Calculated properties

Pd in place of one Si atom in the top plane of the Si-terminated NbSi2(10-12) surface | RPBE on rescaled rev-vdW-DF2 geometries (remark: the same calculation in rev-vdW-DF2 missed its lab check on pure metals; metastable, as the impurity lies lower away from the site) | Pd-for-Si substitution energy vs. solid palladium and silicon 0.80 eV | E_segr from a like site at 4.1 Å depth to this site (negative if exothermic) -0.60 eV
TiN (Fm-3m), (335) surface, unreconstructed, vicinal to Ti-ended (111), second lowest-energy edge termination in PBEsol at midway chemical potentials, whose least coordinated atom is Ti with 3 neighbours, with 0.33 more N atoms per period than the crystal and its terraces would have | LDA on rescaled PBEsol geometries (remark: not checked against measurements) | surface energy per unit area (chemical potentials midway between the pure elements' limits) 3.88 J m-2
hydroxylated monoclinic ZrO2(001) (bridging OH density 7.5 nm⁻²), band of the O-H stretch of hydrogen-bonded OH bonded to two Zr (2 modes per cell) at the reacting site before the step O-H* + HfCl4 → O-HfCl3* + HCl, 1.1 nm² per periodic cell | rev-vdW-DF2 (remark: such values missed their lab check in r2SCAN+rVV10) | intensity-weighted mean harmonic frequency 3395 cm^-1
CH2CHCHCH2 adsorbed on Hf/N-terminated HfN(100) | rev-vdW-DF2 | change in zero-point energy upon adsorption -0.02 eV | net atoms-in-molecules (AIM) charge of the adsorbate -1.19 e | work function shift on adsorption at 1 adsorbate per 1.03 nm² 0.51 eV | highest harmonic wavenumber of the adsorbate 3000 cm^-1
α-quartz SiO2 (P3221), Hf on Si's site next to interstitial Cu, charge 0, spin 1/2, about C1 symmetry, nucleus: Cu with 2 O at 2.14 to 2.17 Å and 1 Hf at 2.61 Å, part of the defect and with the most spin | r2SCAN on HSE06 geometries (remark: transition-metal guests' couplings missed their lab check; this charge is never the stable one; much of the isotropic part may be the PAW potential's error; the orbital term is left out, and may be large) | isotropic ⁶³Cu HFCC 4552 MHz
a shorted capacitor of polar (Pca21) Hf0.5Zr0.5O2 (001) between Si-ended CoSi2(001) electrodes, 8 cation planes thick, ordered alloy, fluorite-type CoSi2 strained to fit the film, abrupt single-domain model, polarization counted from cubic fluorite | TASK on r2SCAN+rVV10 geometries (remark: not checked against measurements; the electrode is strained by up to 5.1%) | out-of-plane electric field E_z inside the film (negative if antiparallel to P) 0.0 MV/cm
Ru (P63/mmc), randomly placed Pt atoms on Ru sites, 12.0 per 100 lattice sites | LDA on PBEsol geometries | electronic density of states at the Fermi energy, N(E_F) 0.78 states/(eV atom)
O vacancy with added OH near the interface of SiO2 on Si(001) (model 2), d_int = 0.8 Å (in Si, from interface #1) | TASK (remark: one site in one model; one charge is only metastable; a lower structure may be missing; the same calculation in HSE06 missed its lab check) | +1/0 CTL with respect to the VBM of Si 1.17 eV
gaseous IF6, name: iodine hexafluoride | binary-encounter-Bethe (BEB) theory on G0W0 levels//ωB97X-D3(BJ) (remark: this method missed its lab check) | total electron-impact ionization cross section at the peak 10.7 Å²
corundum (aluminium oxide), cobalt-for-aluminum substitution, charge -2, spin 1, about C3 symmetry, nucleus: O with 4 Al at 1.81 to 2.08 Å, 4.23 Å from the atom with the most spin, mean of 3 alike | r2SCAN on HSE06 geometries (remark: the sign means little, as η is near 1) | eQV_zz/h at the ¹⁷O nucleus 2.08 MHz
amorphous Ta2O5, one Ne atom, at one cell's bottleneck, in a ring of 5 Ta and 5 O atoms, centred 1.49 Å from the nearest atom of the undisturbed glass, closest contact Ne to O 2.24 Å, at the transition state | r2SCAN+rVV10 (remark: a learned potential made the glass; bonds of the glass change; the barrier is only a lower bound for its path; the top is approximate, as no saddle converged) | Bader effective charge of neon -0.04 e | Δr_max of the host atoms 0.91 Å | glass deformation energy E_def 0.88 eV
CCO adsorbed on Rh(211) precovered with 3.7 CHC per nm², 1.07 nm² cell | rev-vdW-DF2 | shortest C-Rh distance (adsorbate C, surface Rh) 1.97 Å | intra-adsorbate C–C bond length 1.40 Å | C-O bond length of the adsorbed species 1.19 Å